Calculated properties

When aqueous-phase silicon–nitrogen bond hydrolysis assisted by H3PO4 in silicon nitride modeled as the Si(NH2)3-NHSi(OH)3 cluster (explicit solvation by 3 further H2O, 1 mol dm⁻³ etchant, by an associative mechanism) is calculated with ωB97M-V/SMD//B3LYP-D4 (remark: this method missed its lab check), the Gibbs energy of the seventh intermediate relative to the separated reactants (adduct, 25 °C) is -72.4 kJ/mol, the Gibbs energy of the eighth transition state relative to the separated reactants (H transfer, 25 °C) is -46.9 kJ/mol, the Gibbs energy of the eighth intermediate relative to the separated reactants (adduct, 25 °C) is -47.3 kJ/mol, the Gibbs energy of the ninth transition state relative to the separated reactants (H transfer, 25 °C) is -32.1 kJ/mol, the Gibbs energy of the ninth intermediate relative to the separated reactants (adduct, 25 °C) is -39.6 kJ/mol and the Gibbs energy of the tenth transition state relative to the separated reactants (Si-N breaks, 25 °C) is -21.8 kJ/mol.

When the SiF3-SnH3 + HO2⁻ reaction in aqueous solution (Si–Sn bond oxidation, SiGeSn cluster model) (with 3 extra water molecules treated explicitly, 1 mol L⁻¹ etchant, oxidation via a multistep mechanism) is calculated with PBE0-D3(BJ)/SMD//B3LYP-D4 (remark: this method missed its lab check), the Gibbs energy of the seventh intermediate relative to the separated reactants (adduct, 25 °C) is -53.7 kJ/mol, the Gibbs energy of the eighth transition state relative to the separated reactants (Sn-O forms, Si-Sn breaks and O-O breaks, 25 °C) is -29.8 kJ/mol and the Gibbs energy of the product complex relative to the separated reactants (25 °C) is -499.9 kJ/mol.

We ran ωB97M-V/SMD//B3LYP-D4 on the rupture of the Si–N linkage of Si(NH2)2F–NHSiH3 (a molecular model of silicon nitride) on reaction with the F⁻ ion in water (explicit solvation by 6 further H2O, 1 mol dm⁻³ etchant, by an associative mechanism) (remark: this method missed its lab check) and found that its Gibbs energy of the seventh intermediate relative to the separated reactants (adduct, 25 °C) is 28.6 kJ/mol, its Gibbs energy of the eighth transition state relative to the separated reactants (H transfer, 25 °C) is 29.9 kJ/mol, its Gibbs energy of the eighth intermediate relative to the separated reactants (adduct, 25 °C) is 28.3 kJ/mol and its Gibbs energy of the product complex relative to the separated reactants (25 °C) is -26.8 kJ/mol.